B2 PdCu (Pm-3m); r²SCAN (remark: metallic, and in good metals electrons carry most of the heat); electronic thermal conductivity LσT at 300 K (Wiedemann–Franz) 200 W/(m K); B/G 3.49; speed of longitudinal sound waves 4.75 km s⁻¹; shear wave velocity 2.16 km s⁻¹; mean sound speed 2.44 km s⁻¹; Debye temperature 307 K; minimum lattice thermal conductivity 0.90 W/(m K)
HfMnP (Pnma, orthorhombic); r²SCAN; minimum Mn–P interatomic distance 2.38 Å; minimum Hf–P interatomic distance 2.63 Å
rhenium dioxide trifluoride (P21/c, monoclinic); r²SCAN+rVV10; electron effective mass 26.00 m_e
La7CoBr12 (R-3, rhombohedral); r²SCAN+rVV10; energy separation to the next valence band of the same spin 0.21 eV
Ba3CaOs2O9 (P-3m1); r²SCAN; average spin moment ms per Os site including the moments it induces 2.46 μB
Cs8Br3Cl4F (C2/m, monoclinic); r²SCAN+rVV10; average partial charge on cesium by Bader partitioning 0.85 e; average partial charge on bromine by Bader partitioning -0.82 e; average partial charge on chlorine by Bader partitioning -0.86 e; average partial charge on fluorine by Bader partitioning -0.90 e
Ni5Pt6As (Immm); r²SCAN; DOS at the Fermi level 0.86 per eV per atom
C16H11Cl2NO4 (P-1, triclinic); r²SCAN+rVV10 shifted to the HSE06 gap; photon energy at which the direct absorption coefficient reaches 1 μm⁻¹ 3.72 eV; calculated offset of the absorption onset above the band gap 0.03 eV; photon energy at which the direct absorption coefficient reaches 10 μm⁻¹ 3.80 eV; coefficient of direct absorption for 589 nm light 0.00 per μm; photovoltaic efficiency limit of a 0.5 μm film from direct optical transitions 0.5 %
CsIn2NpBr6 (R3, rhombohedral); r²SCAN+rVV10; minimum Np–Br interatomic distance 2.88 Å; minimum In–Br interatomic distance 3.10 Å; minimum Cs–Br interatomic distance 3.47 Å
CaFeOS (P63mc); r²SCAN; modulus of the sulfur nuclear quadrupole coupling e²Qq/h 2.38 MHz; highest nuclear quadrupole resonance frequency of sulfur 1.20 MHz
ReIr2 (Cmcm, orthorhombic); r²SCAN; ε2^inter(0.5 eV) 56; ε2^inter(0.75 eV) 42; ε2^inter(1 eV) 43; ε2^inter(1.25 eV) 48; ε2^inter(1.5 eV) 52; ε2^inter(2 eV) 35
SrY3Ir8 (R3m, rhombohedral); r²SCAN; Y 4d orbital occupancy per atom 2.1; barycentre of the filled part of the Y 4d band referenced to the Fermi energy -2.90 eV; Ir 5d orbital occupancy per atom 8.0; barycentre of the filled part of the Ir 5d band referenced to the Fermi energy -2.87 eV